At the r2SCAN ΔSCF on r2SCAN+rVV10 geometries level, a surface Ir atom (bonded to 9 Ir, and to Ga of the adsorbate; level with the adsorbate-free surface's top heavy atom; one of 3 alike) beside reacted GaEt3 (split into C2H5Ga (on Ir) and 2 × C2H5 (on Ir)) on clean Ir(111) surface (coverage 0.98 × 10¹⁴ cm⁻²) (remark: its lab check passed, but had no case like this; other products may be lower) shows a core-level Ir 4f7/2 binding energy (from the Fermi level, calibrated to one measured line) of 60.29 eV, a core-level Ir 4f7/2 binding-energy shift (relative to the substrate's own line) of -0.52 eV, an initial-state part of the Ir 4f7/2 shift (relative to the substrate's own line) of -0.58 eV and a final-state (screening) part of the Ir 4f7/2 shift (relative to the substrate's own line) of 0.06 eV.